Calculations on Al2Ga2N3P (P3m1) with PBEsol (remark: doubtful) yield an intrinsic resistivity at 300 K of 35.0 μΩ cm. With r2SCAN, we obtain for NiNb2 (I4/mcm) an intrinsic resistivity at 300 K of 60.8 μΩ cm. With r2SCAN, we obtain for Nb3CN2 (Amm2) an intrinsic resistivity at 300 K of 26.9 μΩ cm. With r2SCAN, we obtain for Hf2TiC3 (I4/mmm) an intrinsic resistivity at 300 K of 21.2 μΩ cm. Calculations on VNbN2 (Imm2) (+1.2% [001] uniaxial strain) with PBEsol (remark: doubtful) yield an intrinsic resistivity at 300 K of 29.1 μΩ cm. Calculations on InLaMg2Si (I4mm) with r2SCAN yield an intrinsic resistivity at 300 K of 64.5 μΩ cm. Calculations on Al2CuPt (Cmme) with r2SCAN yield an intrinsic resistivity at 300 K of 11.8 μΩ cm. With PBEsol, we obtain for Ag2RhZr (I4/mmm) an intrinsic resistivity at 300 K of 11.4 μΩ cm. With r2SCAN, we obtain for In2Ti2N (R-3m) an intrinsic resistivity at 300 K of 39.1 μΩ cm. Calculations on AlZnLiSc (F-43m) with PBEsol yield an intrinsic resistivity at 300 K of 19.0 μΩ cm. With r2SCAN, we obtain for CuRh2Mg3 (P4/mmm) an intrinsic resistivity at 300 K of 7.3 μΩ cm. Experiment gives Cu4KS3 (P4/mmm) a resistivity of 250 μΩ cm (298 K). Calculations on Cu4KS3 (P4/mmm) with PBEsol yield an intrinsic resistivity at 300 K of 63.0 μΩ cm. Calculations on GaAgPdPt (P4mm) with r2SCAN yield an intrinsic resistivity at 300 K of 4.8 μΩ cm. Calculations on CaSrBa2 (Pmmm) with r2SCAN yield an intrinsic resistivity at 300 K of 52.6 μΩ cm. With PBEsol, we obtain for EuGe2-type barium silicide an intrinsic resistivity at 300 K of 26.9 μΩ cm. With PBEsol, we obtain for Ti4InC2As (P-6m2) an intrinsic resistivity at 300 K of 35.0 μΩ cm. Calculations on AgLaSb (P6_3/mmc) with PBEsol yield an intrinsic resistivity at 300 K of 93.3 μΩ cm. With r2SCAN, we obtain for Ru4NbHfTi2 (P4/mmm) an intrinsic resistivity at 300 K of 14.3 μΩ cm. Calculations on Mo2TiTaSi4 (Pm) with r2SCAN yield an intrinsic resistivity at 300 K of 59.8 μΩ cm. Calculations on Nb2Ti2N3 (I4/mmm) (in the Ti2Mo2N3 lattice) with r2SCAN yield an intrinsic resistivity at 300 K of 27.8 μΩ cm. Calculations on NbZrN2 (Pmma) with PBEsol yield an intrinsic resistivity at 300 K of 25.7 μΩ cm. With PBEsol, we obtain for AlHf2O (P6_3/mmc) an intrinsic resistivity at 300 K of 61.2 μΩ cm. Calculations on In3ZnBa2 (Cm) (in the Ba2MgIn3 lattice) with PBEsol yield an intrinsic resistivity at 300 K of 81.0 μΩ cm. Calculations on InTi3N (Cmmm) with r2SCAN yield an intrinsic resistivity at 300 K of 82.2 μΩ cm.